First-principles data

[HSE12] rhombohedral Fe3Ga2 in R-3m, (11-20) facet, 4.0-Å-thick slab (remark: doubtful: the cells may be in different spin or electronic states, so their differences needn't come from the stated change): net moment = 1.80 μB/atom
[r2SCAN meta-GGA] SrMg2Pt in Cmcm: density of states within about 0.2 eV of the Fermi level = 0.533 states/eV per atom